orthorhombic AlIn3NPAs2 [No. 25] by PBEsol -> calculated band gap 0.00 eV
orthorhombic ordered In0.375Ga0.625As [No. 42], Ge incorporated on the As sublattice (next to 4 Ga), 1 out of 16 by LDA (remark: doubtful: it includes the strain energy of another functional's geometry) -> substitution energy 1.05 eV
(100)-oriented orthorhombic ordered In0.6Al0.4P0.6As0.4 surface [No. 44], film thickness 8.2 Å by PBEsol -> surface energy 0.70 J/m2
MgTi5 [P-6m2] by EAM (force field) -> volume 18.6 Å³/atom
triclinic KAuCdSe2 [No. 2], Sr incorporated on the K sublattice, 1 out of 6 by HSE06 -> calculated widest gap near the Fermi level 1.940 eV, calculated gap between filled and empty levels 0.000 eV
triclinic K2SnSeTe [No. 2], As incorporated on the Se sublattice, 1 out of 6 by LDA (remark: doubtful) -> net spin moment of the cell 0.002 μB, largest spin moment on one atom 0.001 μB
(100)-oriented monoclinic CuNiO2 surface [No. 12], film thickness 9.7 Å by r2SCAN (remark: doubtful) -> mean distance to the nearest neighbour 1.981 Å, distance between the film's outermost nuclei 7.728 Å, shortest distance between two atoms 1.959 Å
Ga2Al3PAs4 [R3m], (11-20) surface, 4.0 Å film by HISS -> ionization energy 6.30 eV
Si2GeSn [Ama2] by r2SCAN -> calculated gap between filled and empty levels 0.000 eV
triclinic MoFe4 [No. 2] by CHGNet 0.3.0 (machine-learned potential) -> shear modulus (Hill average) 36.71 GPa, Young's modulus (Hill average) 102.3 GPa, elastic constant C11 197.8 GPa, elastic constant C12 123.2 GPa, elastic constant C13 155.1 GPa, elastic constant C33 186.3 GPa
Rb2OsF2Cl4 [C2/m], neutral Os-on-Rb antisite, 36-atom cell, from the pure elements by PBEsol -> formation energy 7.08 eV
(010)-oriented triclinic CsGaCl3 surface [No. 2], film thickness 13.3 Å by PBEsol+D3(BJ) (remark: doubtful: it includes the strain energy of another functional's geometry) -> surface energy 0.19 J/m2
trigonal TlHgInCl6 [No. 149] by SevenNet-l3i5 (machine-learned potential) -> bulk modulus 18 GPa
orthorhombic MgSc2In [No. 47] by vdW-DF-cx -> density of states within about 0.2 eV of the Fermi level 0.971 states/eV per atom, mean Fermi velocity 2.509 10⁵ m/s
cubic sodium hydride [No. 225], neutral vacant Na site, supercell size: 54 atoms, chemical potential limit: H-rich by AM05 (remark: doubtful: it includes the strain energy of another functional's geometry) -> formation energy 2.55 eV
(001)-oriented tetragonal TiMnSb surface [No. 129], film thickness 18.1 Å by r2SCAN -> surface energy 0.62 J/m2